Relaxed structures from a DFT study of these cases:
- bis(ethylcyclopentadienyl)ruthenium adsorbed on a full inhibitor layer of butanethiol (bound by BuSH → C4H9S* + ½ H2; 5.0 per nm²) on Mo(110), with half a layer of O in threefold hollows (2×1)
- the reaction Ru(EtCp)2 → C14H17Ru* + H* (by C-H scission, on the surface's metal atoms; Ru(EtCp)2 = bis(ethylcyclopentadienyl)ruthenium) at a full inhibitor layer of butanethiol (bound by BuSH → C4H9S* + ½ H2; 5.0 per nm²) on Mo(110), with half a layer of O in threefold hollows (2×1)
- the reaction [C4H9S]* + Ru(EtCp)2 → EtCp* + [C4H9S]Ru(EtCp) (Ru(EtCp)2 = bis(ethylcyclopentadienyl)ruthenium) at a full inhibitor layer of butanethiol (bound by BuSH → C4H9S* + ½ H2; 5.0 per nm²) on Mo(110), with half a layer of O in threefold hollows (2×1)
- bis(ethylcyclopentadienyl)ruthenium adsorbed on a full inhibitor layer of butanethiol (bound by BuSH → C4H9S* + ½ H2; 5.0 per nm²), less one molecule per cell, on Mo(110), with half a layer of O in threefold hollows (2×1)
- the reaction Ru(EtCp)2 → C14H17Ru* + H* (by C-H scission, on the surface's metal atoms; Ru(EtCp)2 = bis(ethylcyclopentadienyl)ruthenium) at a full inhibitor layer of butanethiol (bound by BuSH → C4H9S* + ½ H2; 5.0 per nm²), less one molecule per cell, on Mo(110), with half a layer of O in threefold hollows (2×1)
- the reaction [C4H9S]* + Ru(EtCp)2 → EtCp* + [C4H9S]Ru(EtCp) (Ru(EtCp)2 = bis(ethylcyclopentadienyl)ruthenium) at a full inhibitor layer of butanethiol (bound by BuSH → C4H9S* + ½ H2; 5.0 per nm²), less one molecule per cell, on Mo(110), with half a layer of O in threefold hollows (2×1)

They can include metastable forms and reference structures, such as a clean host or a free molecule. Learned potentials proposed many of the starting structures, and made any amorphous part.

A slab (C50H99Mo104O13RuS9), relaxed in r2SCAN+rVV10 with the first 52 atoms held:
276
Lattice="13.7045 0 0 -5.4097 13.2607 0 0 0 32.5" pbc="T T F"
Mo 2.164 0.51 6
Mo 9.016 0.51 6
Mo -0.361 1.53 6
Mo 6.492 1.53 6
Mo 3.967 2.55 6
Mo 10.819 2.55 6
Mo 1.443 3.57 6
Mo 8.295 3.57 6
Mo -1.082 4.59 6
Mo 5.77 4.59 6
Mo 3.246 5.61 6
Mo 10.098 5.61 6
Mo 0.721 6.63 6
Mo 7.573 6.63 6
Mo -1.803 7.65 6
Mo 5.049 7.65 6
Mo 2.525 8.671 6
Mo 9.377 8.671 6
Mo 0 9.691 6
Mo 6.852 9.691 6
Mo -2.525 10.711 6
Mo 4.328 10.711 6
Mo 1.803 11.731 6
Mo 8.655 11.731 6
Mo -0.721 12.751 6
Mo 6.131 12.751 6
Mo 0 0 8.223
Mo 6.852 0 8.223
Mo 4.328 1.02 8.223
Mo 11.18 1.02 8.223
Mo 1.803 2.04 8.223
Mo 8.655 2.04 8.223
Mo -0.721 3.06 8.223
Mo 6.131 3.06 8.223
Mo 3.606 4.08 8.223
Mo 10.459 4.08 8.223
Mo 1.082 5.1 8.223
Mo 7.934 5.1 8.223
Mo -1.443 6.12 8.223
Mo 5.41 6.12 8.223
Mo 2.885 7.14 8.223
Mo 9.737 7.14 8.223
Mo 0.361 8.161 8.223
Mo 7.213 8.161 8.223
Mo -2.164 9.181 8.223
Mo 4.688 9.181 8.223
Mo 2.164 10.201 8.223
Mo 9.016 10.201 8.223
Mo -0.361 11.221 8.223
Mo 6.492 11.221 8.223
Mo -2.885 12.241 8.223
Mo 3.967 12.241 8.223
Mo 2.193 0.505 10.421
Mo -0.351 1.533 10.414
Mo 1.467 3.55 10.439
Mo 8.32 3.565 10.42
Mo 5.776 4.581 10.403
Mo 3.273 5.612 10.415
Mo 0.727 6.623 10.429
Mo 5.078 7.647 10.419
Mo 6.878 9.69 10.437
Mo 4.34 10.702 10.43
Mo 8.685 11.729 10.432
Mo 9.029 0.507 10.471
Mo 6.503 1.54 10.452
Mo 3.984 2.555 10.46
Mo 10.826 2.556 10.464
Mo -1.058 4.591 10.491
Mo 10.14 5.627 10.484
Mo 7.58 6.616 10.46
Mo -1.802 7.637 10.456
Mo 2.563 8.669 10.479
Mo 9.385 8.674 10.453
Mo 0.023 9.692 10.484
Mo -2.529 10.721 10.453
Mo 1.8 11.718 10.452
Mo -0.713 12.756 10.46
Mo 6.167 12.761 10.488
Mo 1.789 2.068 12.614
Mo 6.271 3.048 12.645
Mo 3.706 4.084 12.63
Mo 7.891 5.106 12.608
Mo 9.774 7.102 12.642
Mo 2.896 7.197 12.627
Mo 0.41 8.254 12.602
Mo 6.505 11.267 12.646
Mo 4.004 12.318 12.601
Mo 0.16 0.045 12.652
Mo 11.339 1.074 12.709
Mo 8.719 2.057 12.706
Mo -0.71 3.156 12.674
Mo 1.27 5.159 12.668
Mo 5.387 6.115 12.669
Mo 7.272 8.191 12.727
Mo -2.187 9.141 12.721
Mo 4.863 9.219 12.68
Mo 8.981 10.189 12.745
Mo -0.333 11.197 12.665
Mo -2.827 12.246 12.722
Mo 1.444 13.239 12.721
Mo 4.302 1.017 12.754
Mo 10.442 4.079 12.758
Mo -1.232 6.175 12.867
Mo 2.385 10.301 12.868
O 8.485 0.393 13.823
O 5.979 1.478 13.845
O 3.314 2.48 13.822
O 0.965 3.484 13.786
O 9.395 5.486 13.837
O 7.006 6.508 13.799
O 4.498 7.539 13.814
O 1.956 8.519 13.825
O -0.576 9.552 13.826
O 8.09 11.685 13.841
O 5.559 12.643 13.797
O -1.638 4.47 13.897
O -3.101 10.62 13.863
S 5.154 4.502 14.525
S -2.435 7.502 14.451
S 1.165 11.613 14.454
S 12.958 1.311 14.568
S 9.881 2.705 14.74
S 0.52 6.241 14.731
S 8.411 8.877 14.763
S 4.077 10.311 14.752
S -1.695 12.95 14.764
H 7.982 4.096 15.259
H 3.009 4.198 15.608
H 6.866 10.553 15.616
H -3.915 13.088 15.707
H 11.267 0.188 15.876
H 2.359 1.377 15.85
C 8.637 3.469 15.862
H 0.546 4.125 15.893
H 4.081 8.187 15.859
H 2.474 8.887 15.869
C 2.449 0.292 15.962
C 3.985 4.54 15.958
C 3.527 9.11 16.045
C 7.303 9.636 16.015
C 12.291 0.494 16.088
H -1.01 4.918 16.054
C 0.068 5.087 16.094
H 3.919 5.595 16.243
H 8.212 6.652 16.247
H 6.501 8.912 16.186
H 7.49 12.856 16.231
H 6.504 0.587 16.318
H 8.043 2.648 16.273
H 6.811 5.63 16.34
C -2.501 7.601 16.279
C 0.984 11.713 16.273
H 10.049 4.954 16.428
H -2.078 9.706 16.38
H 2.654 13.057 16.428
H 10.145 7.676 16.532
H -0.655 8.683 16.459
H -0.088 11.667 16.466
H -2.111 6.646 16.639
H 4.585 2.635 16.736
H 1.464 10.816 16.666
C -1.691 8.773 16.806
C 1.617 12.999 16.777
C 9.342 4.285 16.931
H 11.828 2.373 16.995
C 7.573 6.115 16.953
C 4.513 3.673 17.084
H 8.822 10.701 17.104
C 12.382 1.463 17.251
H 5.532 3.984 17.346
C 8.101 9.893 17.287
C -2.498 13.13 17.348
H -0.282 1.767 17.408
C 0.524 5.709 17.404
H 1.617 5.779 17.418
C 3.774 9.646 17.439
H -2.373 12.04 17.354
H 3.906 0.292 17.545
H 0.161 6.742 17.472
H 8.693 9.003 17.532
H 9.929 3.62 17.576
H 7.068 6.852 17.582
H 4.829 9.888 17.569
H 3.235 10.587 17.593
C 8.38 5.12 17.779
H 2.615 3.395 18.045
H 6.565 11.077 18.227
H -4.448 13.12 18.248
H 10.796 0.503 18.339
C 3.615 3.756 18.313
H 7.712 4.459 18.346
H 2.31 8.318 18.29
C -1.744 8.798 18.334
C 1.573 13.102 18.299
H 8.596 1.289 18.412
H 3.954 7.725 18.394
C 1.959 0.255 18.473
C 11.815 0.86 18.533
H 1.853 1.344 18.514
H 6.985 2.006 18.463
H 0.365 3.889 18.547
H 8.969 5.655 18.532
C 3.342 8.629 18.494
C 7.208 10.226 18.477
H 3.49 4.808 18.597
H -1.057 4.905 18.617
C 0.04 4.933 18.623
H -0.883 10.776 18.604
H 0.537 13.01 18.649
H -1.567 7.785 18.716
H -2.757 9.067 18.658
H 6.539 9.378 18.659
H 0.291 9.463 18.673
H 2.116 12.257 18.738
C 7.581 1.152 18.797
H 6.987 13.235 18.81
C -0.727 9.751 18.949
H 5.732 5.654 19.1
H 4.382 1.937 19.2
H 11.227 2.739 19.444
C 4.17 2.969 19.491
H 8.607 11.418 19.623
C 11.808 1.847 19.694
H 7.676 7.419 19.696
C 7.989 10.528 19.745
H 5.102 3.413 19.85
H -2.892 11.899 19.806
C -2.975 12.989 19.822
H 7.632 1.183 19.887
H -0.882 2.175 19.935
C 0.541 5.54 19.927
C 3.449 9.167 19.914
H 1.633 5.52 19.97
C 5.823 6.208 20.021
H 0.232 6.586 20.014
H 8.655 9.699 20.007
H -0.79 9.755 20.04
H 2.836 10.065 20.038
H 3.419 0.126 20.074
H 4.482 9.428 20.159
H 3.469 2.943 20.329
H 10.725 5.285 20.262
C 6.852 7.145 20.337
H 8.849 3.74 20.466
H 9.82 6.777 20.529
H 1.748 0 20.627
H 11.373 1.407 20.594
H 3.116 8.428 20.646
H 7.322 10.697 20.593
H 0.157 5.004 20.798
C 10.591 6.126 20.947
H -2.173 6.678 20.977
C 4.929 6.149 21.133
H 4.047 5.531 21.198
C 8.413 3.95 21.432
H 6.618 2.609 21.463
C 6.593 7.659 21.643
Ru 6.916 5.507 21.778
C 7.227 3.351 21.956
C 5.399 7.047 22.144
H 7.186 8.394 22.165
C 10.196 5.654 22.339
C 8.92 4.874 22.402
H 11.001 5.03 22.748
H 10.108 6.514 23.009
H 2.952 6.145 23.249
C 6.992 3.896 23.253
H 4.165 8.319 23.299
C 4.725 7.385 23.436
C 8.032 4.833 23.526
H 6.18 3.634 23.913
C 3.779 6.305 23.944
H 4.306 5.356 24.06
H 5.491 7.598 24.187
H 8.148 5.412 24.43
H 3.352 6.583 24.907

A slab (C50H99Mo104O13RuS9), relaxed in r2SCAN+rVV10 with the first 52 atoms held:
276
Lattice="13.7045 0 0 -5.4097 13.2607 0 0 0 32.5" pbc="T T F"
Mo 2.164 0.51 6
Mo 9.016 0.51 6
Mo -0.361 1.53 6
Mo 6.492 1.53 6
Mo 3.967 2.55 6
Mo 10.819 2.55 6
Mo 1.443 3.57 6
Mo 8.295 3.57 6
Mo -1.082 4.59 6
Mo 5.77 4.59 6
Mo 3.246 5.61 6
Mo 10.098 5.61 6
Mo 0.721 6.63 6
Mo 7.573 6.63 6
Mo -1.803 7.65 6
Mo 5.049 7.65 6
Mo 2.525 8.671 6
Mo 9.377 8.671 6
Mo 0 9.691 6
Mo 6.852 9.691 6
Mo -2.525 10.711 6
Mo 4.328 10.711 6
Mo 1.803 11.731 6
Mo 8.655 11.731 6
Mo -0.721 12.751 6
Mo 6.131 12.751 6
Mo 0 0 8.223
Mo 6.852 0 8.223
Mo 4.328 1.02 8.223
Mo 11.18 1.02 8.223
Mo 1.803 2.04 8.223
Mo 8.655 2.04 8.223
Mo -0.721 3.06 8.223
Mo 6.131 3.06 8.223
Mo 3.606 4.08 8.223
Mo 10.459 4.08 8.223
Mo 1.082 5.1 8.223
Mo 7.934 5.1 8.223
Mo -1.443 6.12 8.223
Mo 5.41 6.12 8.223
Mo 2.885 7.14 8.223
Mo 9.737 7.14 8.223
Mo 0.361 8.161 8.223
Mo 7.213 8.161 8.223
Mo -2.164 9.181 8.223
Mo 4.688 9.181 8.223
Mo 2.164 10.201 8.223
Mo 9.016 10.201 8.223
Mo -0.361 11.221 8.223
Mo 6.492 11.221 8.223
Mo -2.885 12.241 8.223
Mo 3.967 12.241 8.223
Mo 2.193 0.505 10.421
Mo -0.35 1.533 10.415
Mo 1.468 3.55 10.438
Mo 8.321 3.565 10.421
Mo 5.777 4.581 10.403
Mo 3.273 5.613 10.415
Mo 0.728 6.623 10.428
Mo 5.078 7.647 10.419
Mo 6.878 9.69 10.437
Mo 4.34 10.702 10.43
Mo 8.685 11.729 10.431
Mo 9.029 0.507 10.47
Mo 6.503 1.539 10.452
Mo 3.985 2.555 10.46
Mo 10.827 2.556 10.463
Mo -1.058 4.591 10.489
Mo 10.14 5.627 10.483
Mo 7.58 6.616 10.46
Mo -1.801 7.638 10.456
Mo 2.563 8.669 10.48
Mo 9.385 8.675 10.453
Mo 0.024 9.691 10.483
Mo -2.528 10.722 10.452
Mo 1.801 11.718 10.452
Mo -0.713 12.756 10.46
Mo 6.167 12.761 10.488
Mo 0.163 0.043 12.65
Mo 1.79 2.069 12.614
Mo 6.273 3.05 12.645
Mo 3.706 4.084 12.63
Mo 7.891 5.107 12.608
Mo 9.774 7.103 12.639
Mo 2.894 7.198 12.629
Mo 0.409 8.255 12.604
Mo 6.504 11.269 12.646
Mo 4.004 12.318 12.602
Mo 11.338 1.075 12.708
Mo 8.72 2.056 12.704
Mo -0.71 3.156 12.675
Mo 1.27 5.158 12.667
Mo 5.386 6.116 12.668
Mo 7.272 8.193 12.726
Mo -2.186 9.142 12.72
Mo 4.863 9.22 12.68
Mo 8.982 10.192 12.744
Mo -0.331 11.197 12.662
Mo -2.827 12.248 12.724
Mo 1.445 13.24 12.72
Mo 4.303 1.018 12.754
Mo 10.442 4.08 12.758
Mo -1.231 6.174 12.867
Mo 2.385 10.3 12.868
O 8.484 0.394 13.823
O 5.98 1.478 13.845
O 3.314 2.481 13.821
O 0.966 3.484 13.786
O 9.394 5.487 13.838
O 7.006 6.511 13.797
O 4.499 7.541 13.813
O 1.955 8.52 13.829
O -0.577 9.555 13.827
O 8.09 11.686 13.841
O 5.559 12.645 13.798
O -1.638 4.471 13.899
O -3.1 10.622 13.862
S -2.436 7.502 14.449
S 5.155 4.5 14.524
S 1.165 11.61 14.453
S 12.961 1.312 14.564
S 9.886 2.703 14.735
S 0.525 6.24 14.731
S 8.413 8.883 14.759
S 4.077 10.312 14.754
S -1.695 12.954 14.766
H 7.967 4.064 15.264
H 3.033 4.165 15.641
H 6.864 10.56 15.603
H -3.913 13.098 15.713
H 2.357 1.391 15.832
H 11.267 0.194 15.872
C 8.648 3.463 15.867
H 0.55 4.12 15.886
H 4.101 8.187 15.857
H 2.488 8.873 15.875
C 2.451 0.308 15.959
C 4.007 4.53 15.974
C 3.54 9.104 16.047
C 7.312 9.652 16.01
C 12.29 0.504 16.086
H -1.002 4.919 16.061
C 0.077 5.083 16.094
H 3.925 5.588 16.247
H 8.226 6.687 16.216
H 6.517 8.924 16.199
H 7.49 12.868 16.237
H 6.497 0.542 16.339
H 8.08 2.638 16.305
H 6.83 5.659 16.296
C -2.503 7.594 16.276
C 0.964 11.67 16.27
H 10.048 4.978 16.38
H -2.087 9.7 16.397
H 10.143 7.669 16.53
H -0.66 8.682 16.454
H -0.11 11.618 16.451
H 2.637 13 16.496
H -2.112 6.639 16.632
H 1.442 10.766 16.649
H 4.631 2.643 16.773
C -1.694 8.763 16.809
C 1.587 12.947 16.807
C 9.356 4.314 16.907
C 7.586 6.145 16.915
H 11.83 2.393 16.975
C 4.571 3.688 17.102
H 8.826 10.749 17.074
C 12.373 1.48 17.244
H 5.598 4.003 17.322
C 8.117 9.934 17.271
H -0.29 1.778 17.412
C 0.542 5.698 17.404
H 1.637 5.763 17.412
C 3.79 9.637 17.444
H -2.368 12.079 17.376
C -2.492 13.169 17.351
H 3.912 0.333 17.537
H 0.185 6.732 17.479
H 7.074 6.878 17.544
H 8.723 9.055 17.523
H 9.957 3.67 17.561
H 4.839 9.909 17.56
H 3.223 10.558 17.616
C 8.392 5.154 17.745
H 2.701 3.459 18.132
H 6.568 11.106 18.204
H -4.442 13.189 18.25
H 10.765 0.544 18.315
H 7.724 4.496 18.314
H 2.376 8.267 18.317
C -1.736 8.767 18.337
C 1.483 13.035 18.327
C 3.718 3.798 18.361
H 4.035 7.704 18.361
C 1.969 0.317 18.47
C 11.785 0.889 18.522
H 1.873 1.408 18.496
H 6.954 1.938 18.456
H 0.391 3.874 18.541
H 8.973 5.696 18.5
C 3.408 8.595 18.495
C 7.225 10.268 18.462
H 8.536 1.168 18.585
H -1.032 4.887 18.627
C 0.066 4.917 18.623
H 3.627 4.854 18.643
H -0.918 10.758 18.63
H 0.432 12.954 18.629
H -1.534 7.752 18.701
H -2.752 9.009 18.672
H 6.57 9.413 18.656
H 0.286 9.472 18.673
H 1.994 12.178 18.782
H 6.943 13.257 18.808
C 7.482 1.071 18.864
C -0.737 9.733 18.959
H 5.87 5.701 19.093
H 4.455 1.96 19.231
H 11.211 2.779 19.42
C 4.294 3.001 19.522
H 8.602 11.502 19.591
C 11.775 1.879 19.679
H 7.768 7.528 19.678
C 8.006 10.599 19.724
H 5.258 3.409 19.84
H -2.899 11.973 19.825
C -2.972 13.064 19.826
H 12.791 2.194 19.934
C 0.576 5.521 19.925
C 3.549 9.112 19.92
H 7.418 1.122 19.953
H 1.669 5.515 19.954
C 5.975 6.229 20.028
H 0.255 6.562 20.026
H 8.693 9.789 19.988
H 3.425 0.196 20.076
H 10.387 5.189 20.059
H 4.584 9.388 20.137
H -0.793 9.72 20.05
H 2.924 9.995 20.078
H 8.465 3.354 20.216
C 6.978 7.2 20.338
H 3.627 3.006 20.388
H 1.752 0.091 20.627
H 11.32 1.449 20.574
H 3.255 8.354 20.649
H 7.34 10.758 20.574
H 0.213 4.972 20.797
H -2.078 7.145 20.987
C 10.457 5.327 21.142
H 9.877 7.41 21.113
C 8.368 3.762 21.211
C 5.133 6.087 21.173
H 4.288 5.42 21.252
H 11.321 4.731 21.465
C 10.709 6.795 21.463
Ru 7.173 5.519 21.697
C 6.752 7.65 21.676
C 9.227 4.757 21.78
H 6.583 2.685 22.04
C 7.375 3.406 22.176
C 5.607 6.966 22.201
H 7.343 8.38 22.21
H 10.812 6.956 22.538
C 8.749 5.014 23.107
C 7.614 4.182 23.353
H 3.271 5.875 23.391
C 4.98 7.208 23.538
H 4.358 8.11 23.471
H 9.174 5.72 23.806
C 4.129 6.05 24.043
H 4.715 5.13 24.078
H 7.041 4.146 24.267
H 5.77 7.438 24.26
H 3.746 6.256 25.043

A slab (C36H81Mo104O13S9), relaxed in r2SCAN+rVV10 with the first 52 atoms held:
243
Lattice="13.7045 0 0 -5.4097 13.2607 0 0 0 27.5" pbc="T T F"
Mo 2.164 0.51 6
Mo 9.016 0.51 6
Mo -0.361 1.53 6
Mo 6.492 1.53 6
Mo 3.967 2.55 6
Mo 10.819 2.55 6
Mo 1.443 3.57 6
Mo 8.295 3.57 6
Mo -1.082 4.59 6
Mo 5.77 4.59 6
Mo 3.246 5.61 6
Mo 10.098 5.61 6
Mo 0.721 6.63 6
Mo 7.573 6.63 6
Mo -1.803 7.65 6
Mo 5.049 7.65 6
Mo 2.525 8.671 6
Mo 9.377 8.671 6
Mo 0 9.691 6
Mo 6.852 9.691 6
Mo -2.525 10.711 6
Mo 4.328 10.711 6
Mo 1.803 11.731 6
Mo 8.655 11.731 6
Mo -0.721 12.751 6
Mo 6.131 12.751 6
Mo 0 0 8.223
Mo 6.852 0 8.223
Mo 4.328 1.02 8.223
Mo 11.18 1.02 8.223
Mo 1.803 2.04 8.223
Mo 8.655 2.04 8.223
Mo -0.721 3.06 8.223
Mo 6.131 3.06 8.223
Mo 3.606 4.08 8.223
Mo 10.459 4.08 8.223
Mo 1.082 5.1 8.223
Mo 7.934 5.1 8.223
Mo -1.443 6.12 8.223
Mo 5.41 6.12 8.223
Mo 2.885 7.14 8.223
Mo 9.737 7.14 8.223
Mo 0.361 8.161 8.223
Mo 7.213 8.161 8.223
Mo -2.164 9.181 8.223
Mo 4.688 9.181 8.223
Mo 2.164 10.201 8.223
Mo 9.016 10.201 8.223
Mo -0.361 11.221 8.223
Mo 6.492 11.221 8.223
Mo -2.885 12.241 8.223
Mo 3.967 12.241 8.223
Mo 2.192 0.504 10.422
Mo -0.35 1.533 10.413
Mo 1.467 3.55 10.438
Mo 8.32 3.565 10.422
Mo 5.777 4.581 10.404
Mo 3.273 5.613 10.416
Mo 0.728 6.623 10.429
Mo 5.078 7.646 10.419
Mo 6.879 9.69 10.438
Mo 4.34 10.701 10.429
Mo 8.685 11.729 10.433
Mo 9.029 0.507 10.47
Mo 6.504 1.54 10.453
Mo 3.985 2.554 10.46
Mo 10.825 2.557 10.464
Mo -1.059 4.59 10.489
Mo 10.14 5.627 10.484
Mo 7.579 6.616 10.461
Mo -1.801 7.637 10.456
Mo 2.563 8.669 10.479
Mo 9.384 8.675 10.454
Mo 0.024 9.691 10.484
Mo -2.528 10.722 10.452
Mo 1.8 11.718 10.451
Mo -0.713 12.757 10.46
Mo 6.168 12.761 10.486
Mo 1.789 2.068 12.614
Mo 6.272 3.05 12.647
Mo 3.706 4.084 12.63
Mo 7.891 5.109 12.61
Mo 9.774 7.106 12.64
Mo 2.896 7.197 12.628
Mo 0.411 8.254 12.603
Mo 6.506 11.264 12.646
Mo 4.003 12.318 12.599
Mo 0.161 0.044 12.653
Mo 11.338 1.071 12.699
Mo 8.719 2.063 12.714
Mo -0.713 3.156 12.673
Mo 1.27 5.158 12.668
Mo 5.386 6.114 12.672
Mo 7.272 8.188 12.731
Mo -2.186 9.142 12.719
Mo 4.864 9.217 12.677
Mo 8.981 10.187 12.748
Mo -0.331 11.197 12.663
Mo -2.829 12.246 12.723
Mo 1.447 13.24 12.72
Mo 4.303 1.016 12.754
Mo 10.437 4.078 12.761
Mo -1.231 6.175 12.865
Mo 2.385 10.299 12.866
O 8.49 0.393 13.823
O 5.98 1.477 13.845
O 3.313 2.479 13.821
O 0.963 3.48 13.785
O 9.396 5.494 13.835
O 7.005 6.507 13.806
O 4.498 7.54 13.814
O 1.956 8.519 13.828
O -0.575 9.554 13.825
O 8.089 11.684 13.842
O 5.558 12.645 13.792
O -1.639 4.469 13.895
O -3.1 10.619 13.863
S -2.431 7.505 14.448
S 5.154 4.499 14.528
S 1.168 11.613 14.451
S 12.946 1.312 14.564
S 0.52 6.238 14.732
S 4.08 10.315 14.746
S 9.856 2.732 14.761
S 8.412 8.869 14.766
S -1.697 12.951 14.764
H 7.968 4.151 15.275
H 3.017 4.177 15.625
H 6.848 10.533 15.615
H -3.914 13.093 15.715
H 2.357 1.385 15.841
H 11.241 0.205 15.869
C 8.622 3.521 15.877
H 0.523 4.112 15.874
H 4.12 8.198 15.863
H 2.501 8.87 15.874
C 2.451 0.301 15.962
C 3.99 4.534 15.966
H -1.024 4.921 16.041
C 3.55 9.113 16.045
C 7.309 9.631 16.02
C 12.273 0.487 16.076
C 0.056 5.077 16.085
H 3.915 5.591 16.24
H 6.524 8.893 16.213
H 7.455 12.835 16.2
H 6.524 0.573 16.304
H 8.024 2.705 16.294
C -2.478 7.627 16.275
H -2.02 9.726 16.345
C 0.98 11.702 16.268
H 9.983 5.054 16.439
H -0.616 8.68 16.443
H 6.841 5.675 16.455
H 10.17 7.72 16.533
H -0.093 11.662 16.454
H 2.662 13.028 16.459
H -2.099 6.671 16.643
H 8.137 6.822 16.632
H 1.451 10.799 16.658
H 4.579 2.639 16.774
C -1.65 8.793 16.785
C 1.615 12.983 16.781
C 9.336 4.33 16.946
H 11.842 2.355 17.022
C 4.541 3.687 17.097
H 8.796 10.761 17.087
C 7.52 6.113 17.19
C 12.392 1.436 17.252
H 5.572 3.986 17.314
C 8.119 9.917 17.277
C -2.488 13.154 17.35
H -0.267 1.728 17.395
C 0.512 5.674 17.405
H 1.606 5.738 17.425
C 3.797 9.663 17.434
H -2.36 12.064 17.366
H 3.914 0.321 17.537
H 9.988 3.668 17.528
H 0.153 6.707 17.494
H 8.76 9.057 17.503
H 4.839 9.97 17.538
H 3.204 10.569 17.603
C 8.381 5.066 17.888
H 6.919 6.674 17.912
H 2.674 3.491 18.144
H 2.446 8.238 18.319
C -1.707 8.843 18.313
H 6.569 11.031 18.277
H -4.434 13.15 18.258
C 1.527 13.1 18.3
H 10.815 0.481 18.357
H 6.953 2.001 18.376
C 3.696 3.824 18.358
H 7.745 4.336 18.404
H 4.128 7.763 18.385
C 1.973 0.288 18.475
C 11.845 0.813 18.533
H 8.555 1.275 18.486
H 1.866 1.378 18.506
H 0.352 3.831 18.504
C 3.457 8.623 18.499
C 7.239 10.192 18.49
H -1.077 4.833 18.582
C 0.019 4.87 18.602
H 3.62 4.885 18.623
H -2.714 9.14 18.628
H 0.34 9.475 18.642
H -0.811 10.807 18.564
H 0.481 13.011 18.617
H 8.979 5.55 18.669
H -1.552 7.833 18.713
H 6.597 9.32 18.656
C 7.511 1.16 18.795
H 2.057 12.261 18.767
H 7.007 13.17 18.771
C -0.673 9.783 18.918
H 4.421 1.995 19.26
H 11.309 2.673 19.513
C 4.272 3.043 19.529
H 8.652 11.373 19.632
C 11.889 1.769 19.717
H 5.244 3.444 19.824
C 8.039 10.479 19.752
H -2.867 11.944 19.818
C -2.956 13.033 19.826
H 7.469 1.241 19.883
H -0.788 2.08 19.928
C 0.5 5.448 19.926
C 3.553 9.178 19.914
H 1.591 5.445 19.978
H 0.169 6.484 20.043
H 8.709 9.648 19.988
H -0.734 9.798 20.008
H 3.437 0.178 20.075
H 4.556 9.562 20.118
H 2.851 10.004 20.054
H 3.615 3.075 20.401
H 1.767 0.046 20.631
H 11.486 1.308 20.62
H 7.386 10.637 20.613
H 3.325 8.417 20.662
H 0.121 4.878 20.776
